DFT results

HSE06 ΔSCF on r2SCAN+rVV10 geometries run on clean β-Si3N4(0001) surface, S atom (in C2H5S; bonded to C, and to N and Si of the surface) of reacted EtSH (split into C2H5S (on N and Si) and H (on Si)), coverage 0.67 × 10¹⁴ cm⁻² (remark: not checked against measurements; the surface is metastable, as it has a lower form; other products may be lower) finished: S 2p3/2 core-level shift relative to S bonded to H and C in gas-phase ethanethiol = 1.44 eV
r2SCAN with HSE06 band edges + a polaron self-interaction correction run on ordered Hf0.5Zr0.5O2 (Cmmm, No. 65), Ga_Hf (remark: this method missed its lab check on levels) finished: ZPL position for electron capture by a center of charge 0 = 4.51 eV, relaxation energy for electron capture in charge state 0 = 1.34 eV, mean phonon energy of the q → q − 1 electron-capture transition with q = 0 = 50 meV, Huang–Rhys factor S (lower bound, electron capture, q = 0) = 27.0, classical activation energy for non-radiative electron capture by a centre of charge 0 = 1.88 eV, full width at half maximum of the emission band at 300 K for electron capture at charge 0 = 0.70 eV